First-principles data

crystal	symmetry	functional	gravimetric O2 uptake in the first step [%]
rhombohedral ordered AsSe3S3	R32, no. 155	r2SCAN+rVV10	5.9